When Y6ScAlN8 [R-3m] is calculated with r2SCAN, the computed bandgap is 0.60 eV.
When LiAlC [P63/mmc] is calculated with PBEsol, the computed bandgap is 1.81 eV.
When CrTi2HfN4 [Pmmm] (+2% biaxial strain in the (001) plane) is calculated with PBE, the computed bandgap is 0.00 eV.
We ran HSEsol on TiSi₂O₆ [C222] and found that its computed bandgap is 6.00 eV.
When Ag₂MgPb [P6₃/mmc] is calculated with WC+SOC, the computed bandgap is 0.00 eV.
We ran r2SCAN on TiSnS₄ [P3m1] (using the ZrSnS₄ cell parameters) and found that its computed bandgap is 0.70 eV.
We ran PBEsol on ordered CdSe₀.₅Te₀.₅ [R3m] and found that its computed bandgap is 0.15 eV.
We ran GLLB-SC on BiSbTe₃ [R3m] and found that its computed bandgap is 0.33 eV.